DFT results

compound	space group	method	net magnetic moment μ [Bohr magnetons per atom]
CaRuB	P4/nmm	r²SCAN+rVV10	0.00
Ti15TaS32	R-3m	r²SCANh	0.00
LiBaSb	Pnma	r2SCAN meta-GGA	0.00
AgGaGe2Se6	Cc	r²SCAN+rVV10	0.00